DFT results

r²SCAN+rVV10 with HSE06 band edges predicts that a vacant Nb site in Nb2Se9 (space group P-1) (2i position, fractional coordinates 0.41, 0.4, 0.36) (remark: further charges may be stable) has a ZPL energy for electron capture by the 0 charge state of 0.78 eV, a lattice relaxation energy for electron capture by the 0 charge state of 0.13 eV, a free-to-bound emission peak (radiative electron capture, initial q = 0) of 0.65 eV and a photoluminescence linewidth at room temperature for recombination of a conduction-band electron with the defect in charge state 0 of 0.19 eV.

r²SCAN with HSE06 band edges gives F replacing O in Li3NbO4 (space group P2/c) (4g (0.26, 0.14, 0.02)) a zero-phonon line for hole capture in charge state 0 of 4.07 eV, a relaxation energy for hole capture in charge state 0 of 1.25 eV, an average phonon energy ⟨ħω⟩ for hole trapping at a defect of charge 0 of 69 meV, a S (Huang–Rhys, lower bound) for h⁺ capture at q = 0 of 18.3, a classical hole capture barrier (q = 0) of 1.59 eV and a free-to-bound emission peak (radiative hole capture, initial q = 0) of 2.82 eV.

r²SCAN with HSE06 band edges gives Cu replacing Ti in ordered PbZr0.5Ti0.5O3 (space group R3m) a ZPL energy for electron capture by the -1 charge state of 2.40 eV, a lattice relaxation energy for electron capture by the -1 charge state of 0.88 eV, an average phonon energy for electron capture in charge state -1 of 64 meV, a classical electron capture barrier for charge state -1 of 0.66 eV, a free-to-bound emission peak (radiative electron capture, initial q = -1) of 1.52 eV and a photoluminescence linewidth at room temperature for recombination of a conduction-band electron with the defect in charge state -1 of 0.61 eV.

r²SCAN with HSE06 band edges gives a vacant Mg site in ordered Mg0.5Cd0.5O (space group Cm) (2a position with (x, y, z) = (0, 0, 0)) (remark: further charges may be stable) a ZPL energy for electron capture by the +2 charge state of 1.74 eV and a lattice relaxation energy for electron capture by the +2 charge state of 1.70 eV.

r²SCAN with HSE06 band edges gives Co replacing Zn in ZnSiAsP (space group I2_12_12_1) (remark: further charges may be stable) a zero-phonon line for hole capture in charge state -1 of 1.21 eV, a relaxation energy for hole capture in charge state -1 of 0.18 eV, an average phonon energy ⟨ħω⟩ for hole trapping at a defect of charge -1 of 29 meV, a S (Huang–Rhys, lower bound) for h⁺ capture at q = -1 of 6.1, a classical hole capture barrier (q = -1) of 1.46 eV and a free-to-bound emission peak (radiative hole capture, initial q = -1) of 1.03 eV.

r²SCAN+rVV10 with HSE06 band edges predicts that O replacing N in C6H3N2SBr (space group P-1) (2i position, fractional coordinates 0.31, 0.73, 0.94) (remark: further charges may be stable) has a ZPL energy for electron capture by the +1 charge state of 2.21 eV, a lattice relaxation energy for electron capture by the +1 charge state of 0.20 eV, an average phonon energy for electron capture in charge state +1 of 88 meV, a classical electron capture barrier for charge state +1 of 5.01 eV, a free-to-bound emission peak (radiative electron capture, initial q = +1) of 2.01 eV and a photoluminescence linewidth at room temperature for recombination of a conduction-band electron with the defect in charge state +1 of 0.32 eV.

r²SCAN with HSE06 band edges gives a Ba-on-Cu antisite defect in BaCu2SnS4 (space group P3_121) a zero-phonon line for hole capture in charge state -1 of 1.12 eV, a relaxation energy for hole capture in charge state -1 of 0.38 eV, a free-to-bound emission peak (radiative hole capture, initial q = -1) of 0.74 eV and a photoluminescence linewidth at room temperature for recombination of a valence-band hole with the defect in charge state -1 of 0.33 eV.

r²SCAN with HSE06 band edges gives a vacant S site in AgCuCdSiS4 (space group I-4) a ZPL energy for electron capture by the +2 charge state of 1.38 eV, a lattice relaxation energy for electron capture by the +2 charge state of 1.12 eV, an average phonon energy for electron capture in charge state +2 of 19 meV, a lower bound on the electron–phonon coupling strength (Huang–Rhys S) for electron capture at defect charge +2 of 58.8 and a classical electron capture barrier for charge state +2 of 0.02 eV.

r²SCAN with HSE06 band edges gives a Ta-on-Sr antisite defect in Sr2CoTaO6 (space group Fm-3m) (remark: further charges may be stable) a zero-phonon line for hole capture in charge state +1 of 2.76 eV, a relaxation energy for hole capture in charge state +1 of 0.56 eV, an average phonon energy ⟨ħω⟩ for hole trapping at a defect of charge +1 of 52 meV, a S (Huang–Rhys, lower bound) for h⁺ capture at q = +1 of 10.7, a classical hole capture barrier (q = +1) of 2.17 eV and a free-to-bound emission peak (radiative hole capture, initial q = +1) of 2.20 eV.

r²SCAN with HSE06 band edges gives Cl replacing F in sellaite (MgF2) a ZPL energy for electron capture by the +1 charge state of 7.79 eV, a lattice relaxation energy for electron capture by the +1 charge state of 1.51 eV, an average phonon energy for electron capture in charge state +1 of 58 meV, a lower bound on the electron–phonon coupling strength (Huang–Rhys S) for electron capture at defect charge +1 of 26.1, a classical electron capture barrier for charge state +1 of 6.55 eV and a free-to-bound emission peak (radiative electron capture, initial q = +1) of 6.29 eV.

r²SCAN+rVV10 with HSE06 band edges gives a vacant H site in C3H4BN2Cl3 (space group P-1) (2i position, fractional coordinates 0.45, 0.73, 0.86) (remark: further charges may be stable) a ZPL energy for electron capture by the 0 charge state of 3.00 eV, a lattice relaxation energy for electron capture by the 0 charge state of 0.78 eV, an average phonon energy for electron capture in charge state 0 of 109 meV, a classical electron capture barrier for charge state 0 of 1.59 eV, a free-to-bound emission peak (radiative electron capture, initial q = 0) of 2.22 eV and a photoluminescence linewidth at room temperature for recombination of a conduction-band electron with the defect in charge state 0 of 0.70 eV.

r²SCAN with HSE06 band edges gives F on O's site in ZnSb2O4 (space group P42/mbc) (site 8h at 0.14 0.4 0) a zero-phonon line for hole capture in charge state 0 of 3.13 eV, a relaxation energy for hole capture in charge state 0 of 0.52 eV, an average phonon energy ⟨ħω⟩ for hole trapping at a defect of charge 0 of 50 meV, a S (Huang–Rhys, lower bound) for h⁺ capture at q = 0 of 10.3, a classical hole capture barrier (q = 0) of 3.33 eV and a free-to-bound emission peak (radiative hole capture, initial q = 0) of 2.62 eV.